We ran DFT-PBEsol on the (100) surface plane of GeSi (Pmma) (slab thickness 5.9 Å, H-passivated) and found that its E_vac − E_CBM is 3.2 eV. When the (001) surface of scheelite SrWO4 (I41/a) (5.9 Å film) is calculated with DFT-r2SCAN, the E_vac − E_CBM is 2.5 eV.